Calculated properties

GaBiTeO₆ (P312) was studied in r²SCAN, where its mean sound velocity (Debye average) equals 3.39 km/s, its maximum sound velocity over all directions equals 6.48 km/s, its slowest speed of sound in any crystal direction equals 2.55 km/s, its characteristic acoustic impedance of the polycrystalline material equals 41.8 MRayl and its amorphous limit of the lattice thermal conductivity at 300 K from the Cahill model equals 1.05 W m-1 K-1. Within r2SCAN+U, VTmO₄ (I4₁/amd) is found to have a mean sound velocity (Debye average) of 3.38 km/s, a maximum sound velocity over all directions of 7.42 km/s, a slowest speed of sound in any crystal direction of 1.92 km/s, a characteristic acoustic impedance of the polycrystalline material of 37.7 MRayl and an amorphous limit of the lattice thermal conductivity at 300 K from the Cahill model of 1.07 W m-1 K-1. Within r²SCAN, Zn₂GeS₄ (I-42m) is found to have a mean sound velocity (Debye average) of 2.99 km/s, a maximum sound velocity over all directions of 5.25 km/s, a slowest speed of sound in any crystal direction of 2.02 km/s, a characteristic acoustic impedance of the polycrystalline material of 17.7 MRayl and an amorphous limit of the lattice thermal conductivity at 300 K from the Cahill model of 0.69 W m-1 K-1. AlSiCN (P3m1) was studied in r²SCAN, where its mean sound velocity (Debye average) equals 7.69 km/s, its maximum sound velocity over all directions equals 12.06 km/s, its slowest speed of sound in any crystal direction equals 6.25 km/s, its characteristic acoustic impedance of the polycrystalline material equals 37.3 MRayl and its amorphous limit of the lattice thermal conductivity at 300 K from the Cahill model equals 1.69 W m-1 K-1. ordered Ga₀.₂Al₀.₈Sb (Imm2) was studied in r2SCAN+rVV10, where its mean sound velocity (Debye average) equals 2.98 km/s, its maximum sound velocity over all directions equals 5.01 km/s, its slowest speed of sound in any crystal direction equals 2.25 km/s, its characteristic acoustic impedance of the polycrystalline material equals 21.3 MRayl and its amorphous limit of the lattice thermal conductivity at 300 K from the Cahill model equals 0.56 W m-1 K-1. Within r²SCAN, orthorhombic GaLiS₂ is found to have a mean sound velocity (Debye average) of 3.20 km/s, a maximum sound velocity over all directions of 5.63 km/s, a slowest speed of sound in any crystal direction of 2.57 km/s, a characteristic acoustic impedance of the polycrystalline material of 15.2 MRayl and an amorphous limit of the lattice thermal conductivity at 300 K from the Cahill model of 0.76 W m-1 K-1. Within r2SCAN+U, V₂TiO₄ (Fd-3m) is found to have a mean sound velocity (Debye average) of 4.31 km/s, a maximum sound velocity over all directions of 7.76 km/s, a slowest speed of sound in any crystal direction of 3.77 km/s, a characteristic acoustic impedance of the polycrystalline material of 35.3 MRayl and an amorphous limit of the lattice thermal conductivity at 300 K from the Cahill model of 1.33 W m-1 K-1. ThTe₂O₆ (P2₁/c) was studied in r²SCAN, where its mean sound velocity (Debye average) equals 2.18 km/s, its maximum sound velocity over all directions equals 4.31 km/s, its slowest speed of sound in any crystal direction equals 1.60 km/s, its characteristic acoustic impedance of the polycrystalline material equals 23.1 MRayl and its amorphous limit of the lattice thermal conductivity at 300 K from the Cahill model equals 0.62 W m-1 K-1.